Calculated properties

compound; space group; theory; elastic stiffness constant C13 [GPa]; elastic stiffness constant C33 [GPa]; elastic stiffness constant C44 [GPa]; largest local spin magnetic moment μ_spin [Bohr magnetons]; Poisson's ratio (Hill); longitudinal acoustic velocity (polycrystalline average) [km s⁻¹]
Mn2IrRh2PtAl2; P-4m2; r2SCAN; 151.8; 319.6; 124.9; 3.911; 0.282; 5.549